Simulation summary

Formula & Space group & Functional & Bulk modulus B0 [GPa] \\
\hline
Mo1 Ni4 Pt4 & I4/mmm, no. 139 & r²SCAN & 235 \\
C6H10INO2 & P-1, no. 2 & r2SCAN+rVV10 & 12 \\
TbPtSn & P-62m & r²SCAN & 120 \\
C36 TaZn2 & P63/mmc & r²SCAN & 169 \\
Cr8 V1 & I4/mmm, no. 139 & r²SCAN & 118 \\
SrPdSn2 & Cmcm & r²SCAN & 55 \\
Sb2 Sr2 Zn1 & Cmc2_1, no. 36 & r2SCAN+rVV10 & 38 \\
Ga1 La2 O6 Sc1 & P2_1/c, no. 14 & r²SCAN & 174 \\
Hf3 N1 Rh1 & Cmcm, no. 63 & r²SCAN & 189 \\
N1 Ta1 Ti1 & Pnma, no. 62 & r²SCAN & 234 \\
La4PtCu3 & Pmm2 & r²SCAN & 58 \\
Ge2 La1 Mn1 Ni1 & I-4m2, no. 119 & r²SCAN & 100 \\